Within r2SCAN+rVV10, Cs2PdC2 [P-3m1] is found to have a formation enthalpy of -0.05 eV per atom.
Li3Ni2Cu3 [P-62m] was studied in DFT (r2SCAN), where its formation enthalpy equals 0.01 eV per atom.
NaTaN2 [R-3m] was studied in r2SCAN+rVV10, where its formation enthalpy equals -1.16 eV per atom.
Within DFT (r2SCAN), SrAg5 [P6/mmm] is found to have a formation enthalpy of -0.18 eV per atom.
Within r2SCAN+rVV10, palladium tetrachloride (PdCl4) [Cmmm] is found to have a formation enthalpy of -0.52 eV per atom.
Within DFT (r2SCAN), NaHg [P4/mmm] is found to have a formation enthalpy of -0.25 eV per atom. As measured, NaHg (Cmcm) has a formation enthalpy of -42.6 kJ/mol, or -0.221 eV/atom (298 K).
Within DFT (r2SCAN), LiLu3O4 [Pm-3m] is found to have a formation enthalpy of -3.00 eV per atom.
Within r2SCAN+rVV10, Ca3O2(OH)2 [R-3m] is found to have a formation enthalpy of -2.59 eV per atom.
Within DFT (r2SCAN), K2Na(BF4)F2 [I-42m] is found to have a formation enthalpy of -3.07 eV per atom.
RbKSe3 [Cmc21] was studied in DFT (r2SCAN), where its formation enthalpy equals -0.95 eV per atom.
Within DFT (r2SCAN), LaSbS [P4/nmm] is found to have a formation enthalpy of -1.83 eV per atom.
Cs6Pd5Se12 [P-1] was studied in r2SCAN+rVV10, where its formation enthalpy equals -0.80 eV per atom.
Within DFT (PBEsol), ScAuZn2 [F-43m] is found to have a formation enthalpy of -0.49 eV per atom.
Within DFT (r2SCAN), zirconium dioxide (ZrO2) [Pbcn] is found to have a formation enthalpy of -3.70 eV per atom. In experiments on ZrO2 (phase not stated), the formation enthalpy is -1100 kJ/mol (293 K).
Within DFT (r2SCAN), Be2PtSe3 [P42/mmc] is found to have a formation enthalpy of -0.72 eV per atom.
Within DFT (r2SCAN), MgIrP [Pmc21] is found to have a formation enthalpy of -0.69 eV per atom.
Within DFT (r2SCAN), Ni8Ga9 [P-3m1] is found to have a formation enthalpy of -0.37 eV per atom.
Within DFT (r2SCAN), YMgPd2 [Fm-3m] is found to have a formation enthalpy of -0.79 eV per atom.
CuBO2 [I-42d] was studied in hybrid DFT (HSE06), where its formation enthalpy equals -1.59 eV per atom.
rubidium tetrafluoroaluminate (RbAlF4) [P4/mbm] was studied in DFT (r2SCAN), where its formation enthalpy equals -3.65 eV per atom.
Within DFT (r2SCAN), LiMg4AlP4 [P3m1] is found to have a formation enthalpy of -0.74 eV per atom.
Lu2BiO2 [I4/mmm] was studied in r2SCAN+rVV10, where its formation enthalpy equals -2.92 eV per atom.
Within DFT (r2SCAN), rubidium metaborate (RbBO2) [R-3m] is found to have a formation enthalpy of -2.26 eV per atom. Experimentally, RbBO2 (R-3c) has a formation enthalpy of -971 kJ/mol (298 K).
Y(NH2)3 [P21/c] was studied in r2SCAN+D3, where its formation enthalpy equals -0.68 eV per atom.
Sc2Zr2OSe6 [C2/m] was studied in r2SCAN+rVV10, where its formation enthalpy equals -1.98 eV per atom.
Within DFT (PBEsol), PdCuCd2 [Fm-3m] is found to have a formation enthalpy of -0.18 eV per atom.
CsSn2F5 [Fmm2] was studied in r2SCAN+rVV10, where its formation enthalpy equals -2.61 eV per atom.
Within DFT (PBE), LaV2B6 [Immm] is found to have a formation enthalpy of -0.65 eV per atom.
NaAgAs2Te4 [C2/m] was studied in r2SCAN+rVV10, where its formation enthalpy equals -0.21 eV per atom.
HgBeCl4 [P42/m] was studied in r2SCAN+rVV10, where its formation enthalpy equals -1.18 eV per atom.
Within DFT (r2SCAN), Nb4CrGe3 [I4/mcm] is found to have a formation enthalpy of -0.47 eV per atom.
NaGe2H2(OH) [R-3m] was studied in r2SCAN+rVV10, where its formation enthalpy equals -0.54 eV per atom.